Simulation summary

Q: What does LAK on r2SCAN geometries give for an O atom (bonded to 1 In and 2 Ga; 3.29 Å from the defect) at an O vacancy (charge +2; the missing O was bonded to 2 In and 2 Ga; nearest metals Ga at 2.4 Å, In at 2.5 Å, Ga at 2.6 Å, In at 2.9 Å and In at 3.6 Å) in amorphous In-Ga-Zn oxide (In:Ga:Zn = 2:3:1) (remark: such values missed their lab check; a learned potential made the glass)?
A: The nuclear quadrupole coupling constant C_Q of ¹⁷O is 6.23 MHz.

Task: estimate the PBEsol ΔSCF on HSE06 geometries result for an O atom (bonded to 3 Al at 1.77 to 1.82 Å; 2.3 Å from the defect's centre; 2.8 Å into the amorphous Al2O3 from the interface) at an O vacancy (charge +1; spin moment 1 μB; 4.4 Å into the amorphous Al2O3 from the interface) in a stack of Al2O3 (amorphous) on Ga2O3(-201) (β phase) (remark: atoms' shifts narrowly missed their lab check; one small model of the interface; the glass has partly ordered; the mean of any spin-split line; includes this model's interface dipole).
Answer: O 1s core-level binding-energy shift vs. the mean line in undefected β-Ga2O3 1.21 eV

Task: estimate the ωB97M-V//ωB97X-D3(BJ) result for the gas-phase protolysis MoCp2Cl2 + HCOOH → Mo(HCOO)CpCl2 + CpH (remark: this method missed its lab check on activation energies).
Answer: ΔH‡(298 K) relative to separated reactants on the singlet surface 146.5 kJ/mol

Task: estimate the HSE06 result for Co on Zr's site in HfZrO4 (P-1) (an ordered alloy).
Answer: nearest-neighbour Co–O distance, charge state -2 2.06 Å and off-center distance of the Co dopant, charge state -2 0.08 Å

Task: estimate the LAK ΔSCF on r2SCAN geometries result for a Ga atom (with a share of the trapped electrons; neighbours O at 1.86, 1.90 and 1.98 Å; nearest metal Ga at 2.37 Å; 1.72 Å from the defect) at an O vacancy holding one H (charge -1; as H on metal; the missing O was bonded to 3 Ga; nearest metals Ga at 1.7 Å, Ga at 1.7 Å, Ga at 1.7 Å, Ga at 3.5 Å and Ga at 3.7 Å) in non-crystalline In–Ga–Zn oxide with [In]:[Ga]:[Zn] = 1:4:1 (remark: not checked against measurements; a learned potential made the glass; metals trap two of the electrons, and in HSE06 such forms are almost never as stable as charge +1; without the cell's charged background, about 0.2 eV higher per unit of positive charge).
Answer: Ga 2p chemical shift in binding energy, referenced to the average of all Ga sites in the defect-free film -0.85 eV

Q: What does r2SCAN give for the 12 non-hydroxyl O atoms (those within 4 Å of the defect) at interstitial H (charge +1; as a hydroxyl; nearest metals Ga at 2.3 Å, In at 2.4 Å, Ga at 2.6 Å, In at 3.0 Å and In at 3.4 Å) in amorphous In-Ga-O with In:Ga = 2:1 (remark: not checked against measurements; a learned potential made the glass; without the cell's charged background, about 0.2 eV higher per unit of positive charge)?
A: The mean initial-state chemical shift in O 1s binding energy with respect to the same sites in the defect-free host is 0.06 eV.

Task: estimate the PBEsol ΔSCF on r2SCAN+rVV10 geometries result for a surface Ta atom (bonded to 5 N, and to 2 C of the adsorbate; 0.7 Å below the adsorbate-free surface's top heavy atom) beside intact adsorbed CoCp2 on clean (100) facet of the cubic polymorph of TaN (distorted structure) (at a coverage of 0.65/nm²) (remark: its lab check passed, but had no case like this; the thin slab distorts; the surface is metastable, as it has a lower form; partly dissociated, with a bond stretched by over 18%; the slab is probably too thin, so it may be 0.4 eV off).
Answer: Ta 4f7/2 binding energy shift relative to the substrate peak -0.13 eV

Q: What does DD-PBE0 on HSE06 geometries give for Hf on Zr's site next to Mg on Zr's site in monoclinic ZrO2 (P21/c) (charge -1, spin 1/2, about C1 symmetry, nucleus: Zr with 7 O at 2.03 to 2.25 Å, 2.2 Å from the atom with the most spin) (remark: this charge is never the stable one)?
A: The quadrupolar coupling constant of ⁹¹Zr is 16.4 MHz and the Voronoi atomic spin population ρ is -0.012 electrons.

Task: estimate the r2SCAN+rVV10 result for a short-circuited Pt(111)/wurtzite Al0.67Sc0.33N(0001)/Pt(111) capacitor (8 cation planes thick, ordered alloy with zigzag chains of the rarer cation, fcc Pt strained to fit the film, abrupt single-domain model, with Ru in place of the metal of the electrode's first plane at its top interface, polarized away from the top interface, planes counted from the interface that the polarization points away from) (remark: not checked against measurements; an electrode reconstructed).
Answer: LDOS at EF (cation plane 1) 0.028 per eV per cation, LDOS at EF (cation plane 2) 0.0026 per eV per cation, LDOS at EF (cation plane 3) 0.00027 per eV per cation, LDOS at EF (cation plane 4) 4.3e-05 per eV per cation, LDOS at EF (cation plane 5) 0.00021 per eV per cation and LDOS at EF (cation plane 6) 0.00046 per eV per cation

Q: What does rev-vdW-DF2 give for the reaction SiH4* → SiH3* + H* on Si-terminated tetragonal WSi2(112) precovered with 16.9 F per nm² (1.24 nm² cell) (remark: not checked against measurements; the surface itself rearranges; the layer rearranges into a lower form than its reference; the layer rearranges into a higher form than its reference, and a lower one may exist; the layer has a lower arrangement that the search missed; may include a further rebuilding of the surface)?
A: The reaction energy for separately adsorbed reactants and products is 0.28 eV.

Q: What does DD-r2SCAN give for the (Ca_Ga + Mn_Ga) complex in GaN (total magnetic moment 2 μB for q = +1 and 3 μB for q = 0)?
A: The ΔQ (+1/0) is 1.40 amu^½ Å and the ΔR_max between charge states +1 and 0 is 0.13 Å.

Task: estimate the r2SCAN result for In substituting for P near the pseudomorphic In0.5Ga0.5As/InP(001) interface (5.2 Å from interface 1 on the InP side, site with 4 In neighbors) (remark: one site in one model; one charge is only metastable; not converged with the cell's size; the same calculation in HSE06 missed its lab check).
Answer: energy of the +2/+1 transition level relative to the valence-band edge of In0.5Ga0.5As -0.31 eV

Q: What does HSE06-D3(BJ)//r2SCAN+rVV10 give for the reaction O-H* + O-SiH(NMe2)2* → (O)2SiH(NMe2)* + HNMe2 (later ligand exchange; following O-H* + SiH(NMe2)3 → O-SiH(NMe2)2* + HNMe2; the grafted Si is bonded to one O of the surface) on hydroxylated monoclinic HfO2(-111), with 2.3 terminal OH and 2.3 bridging OH per nm² (1.31 nm² cell) (remark: not checked against measurements; other bonds change too; the by-product is still bonded)?
A: The energy change to the adsorbed products, before desorption is 0.81 eV.

Task: estimate the PBEsol at r2SCAN's lattice result for the (P_Si + Ti_Si) complex in beta-Si3N4 (q = -2, point group C1).
Answer: shortest P–N bond length at the defect 1.669 Å

Q: What does ωB97M-V/C-PCM//B3LYP-D4 give for the wet-etch step in which aqueous HF cleaves the Si-H bond on silicon (modeled as the cluster SiH(SiH3)2-H) (1 M etchant, 4 more waters treated explicitly, associative channel) (remark: this method missed its lab check; the change with temperature is unreliable)?
A: The log10 k (Eyring, per bond, k in s⁻¹, 80 °C, 1 M etchant) is -2.8.

Q: What does RPBE on rescaled r2SCAN geometries give for a free-standing 1.43 nm thick (001) film of tetragonal Ru2Al3 (#139) ([110] transport at 300 K, 10 atomic layers, two Al-terminated surfaces with an as-cut outer Al–Ru interlayer distance of 1.26 Å) (remark: not checked against measurements)?
A: The ballistic conductance per unit width at E − EF = -0.2 eV is 10.2 G₀/nm, the ballistic conductance per unit width at E − EF = -0.1 eV is 9.41 G₀/nm, the ballistic conductance per unit width at E − EF = +0.1 eV is 8.26 G₀/nm and the ballistic conductance per unit width at E − EF = +0.2 eV is 7.67 G₀/nm.

Task: estimate the r2SCAN ΔSCF on r2SCAN+rVV10 geometries result for an N atom (bonded to 2 C and Al, and to Ir of the surface; one of 2 alike) of intact adsorbed Al(NMe2)3 on pristine iridium (111) substrate (at a coverage of 0.98/nm²) (remark: not checked against measurements).
Answer: core-level N 1s binding-energy shift (relative to N bonded to 2 C and Al in gaseous Al(NMe2)3, after adding the adsorbate-free surface's work function) 0.40 eV, initial-state part of the N 1s shift (relative to N bonded to 2 C and Al in gaseous Al(NMe2)3, after adding the adsorbate-free surface's work function) 3.11 eV and final-state (screening) part of the N 1s shift (relative to N bonded to 2 C and Al in gaseous Al(NMe2)3, after adding the adsorbate-free surface's work function) -2.71 eV

Q: What does ωB97M-V//r2SCAN+rVV10 give for Hf(MeCp)2Me(OMe) adsorbed on amorphous SiO2 with 4.1 Si-CH3 per nm² (coverage 0.69 per nm², intact) (remark: not checked against measurements; one small patch, and a learned potential made the glass)?
A: The ΔE_ads (negative means binding) is -0.92 eV.

Q: What does harmonic transition-state theory on optB88-vdW//rev-vdW-DF2 give for the reaction Si2H6* → SiH3SiH2* + H* on Si-terminated TaSi2(10-12) precovered with 7.9 CH3 per nm² (1.53 nm² cell) (remark: the same calculation in rev-vdW-DF2 missed its lab check on clean surfaces' barriers; the surface itself rearranges; the layer rearranges into a higher form than its reference, and a lower one may exist; an adsorbed state may be short-lived; the layer has a lower arrangement that the search missed; the barrier may be too low, as DFT didn't follow the whole path)?
A: The log10 kb (s⁻¹ per site, unit coverages) at 300 °C is 0.4.

Q: What does HSE06 give for monoclinic (P21/c) Hf0.5Zr0.5O2 with Gd on 6.25% of the cation sites, Si on 3.12% of the cation sites and compensating vacancies on 1.56% of the O sites (stress-free, one quasi-random Zr15Hf14Gd2SiO63 cell) (remark: not checked against measurements; 4f levels left out)?
A: The calculated bandgap (counting any defect levels) is 5.55 eV.

Task: estimate the HSE06 ΔSCF on r2SCAN+rVV10 geometries result for an Al atom (in CH3Al; bonded to C, and to 3 O of the surface) of the adsorbed product of the step AlMe2* → AlMe* + Me* (earlier: AlMe3 monomer dissociates at its bond to Me) on bare anatase TiO2(101) (coverage 0.86 per nm²) (remark: not checked against measurements; the product may have lower forms).
Answer: aluminum 2p3/2 core-electron binding energy shift (ΔCEBE) from Al bonded to 3 C in an isolated Al(CH₃)₃ molecule -0.07 eV

Q: What does binary-encounter-Bethe (BEB) theory on G0W0 levels//ωB97X-D3(BJ) give for gaseous Mo(NtBu)2Br2 (name: dibromobis(tert-butylimido)molybdenum) (remark: not checked against measurements)?
A: The σ_ion (total, electron impact, 70 eV) is 40.9 Å², the σ_ion (total, electron impact, 100 eV) is 39.4 Å², the σ_ion (total, electron impact, 200 eV) is 30.8 Å², the σ_ion (total, electron impact, 500 eV) is 17.8 Å² and the σ_ion (total, electron impact, 1000 eV) is 10.8 Å².

Task: estimate the r2SCAN result for the (Si_Ga + Si_Ga) complex in GaP (most stable configuration of each charge state) (remark: not checked against measurements).
Answer: lowest of the three principal elastic dipole components, charge +1, Fermi level pinned to the VBM (positive = lattice dilation) -7.7 eV, intermediate principal value of the elastic dipole tensor (positive = expansive) for charge state +1, Fermi level at the VBM -7.0 eV and most positive principal value of the elastic dipole tensor for charge state +1, Fermi level pinned at the VBM (positive for an expansive defect) 5.8 eV

Task: estimate the r2SCAN result for an O atom (bonded to 1 In, 1 Ga and 2 Zn; to 1 Ga and 2 Zn without the defect; 2.94 Å from the defect) at two interstitial H from a split H2 (charge 0; as one H on metal and a hydroxyl; the metals nearest to either H are Zn at 1.6 Å, In at 2.7 Å, In at 2.8 Å, Zn at 2.8 Å and In at 3.1 Å) in non-crystalline In–Ga–Zn oxide with [In]:[Ga]:[Zn] = 2:1:2 (remark: not checked against measurements; a learned potential made the glass; with the core hole its sign may differ).
Answer: initial-state chemical shift of the O 1s binding energy from its mean in the defect-free film 0.35 eV and initial-state contribution to the O 1s binding energy shift, referenced to the same atom with no defect present -0.01 eV